Calculated properties

3R beta-CuSCN in R3m by r2SCAN meta-GGA → S 3p orbital occupancy per atom 4.4, sulfur 3p band centre (filled states only, valence band top at zero) -5.26 eV
CaO6SrV2 in Pmc2_1, No. 26 by r²SCAN+U → electron DOS effective mass 1.2 m_e, effective density of states in the conduction band at 300 K 3.3e+19 cm⁻³, E(next same-spin CB) − E(lowest CB) 0.61 eV, m_h 4.5 m_e, m*_DOS,h 10 m_e, effective valence band density of states (300 K) 8.4e+20 cm⁻³
P5Sr in Pnma, No. 62 by r2SCAN meta-GGA → (ρλ)_max (worst transport axis) 571 ×10⁻¹⁶ Ω m²
P2PbRb4S8 in Ibam, No. 72 by r²SCAN+rVV10 → average Bader volume per Rb atom 27.4 Å3, average Bader volume per Pb atom 24.6 Å3, average Bader volume per P atom 9.9 Å3, average Bader volume per S atom 31.6 Å3
CoMgY in Cmcm, No. 63 by r2SCAN meta-GGA → compression modulus 53 GPa
Ir6RuV in P4/mmm, No. 123 by r2SCAN meta-GGA → compression modulus 358 GPa
AuGa4In in C2/m, No. 12 by r2SCAN meta-GGA → reflectivity for light of wavelength 450 nm 82 %, reflectivity for light of wavelength 550 nm 81 %, reflectivity for light of wavelength 633 nm 83 %, reflectivity for light of wavelength 650 nm 83 %
B2BaHfO6 in R-3, No. 148 by r2SCAN meta-GGA → elastic stiffness C11 254 GPa, elastic stiffness C12 74.7 GPa, elastic stiffness C13 69.5 GPa, elastic stiffness C33 88.8 GPa, elastic stiffness C44 24.8 GPa, elastic stiffness C14 11.9 GPa